Computed values

Formula; Symmetry; Functional; Total magnetic moment per atom [Bohr magnetons per atom]
potassium strontium osmium oxide KSr2OsO5; Immm, #71; r2SCAN; 0.00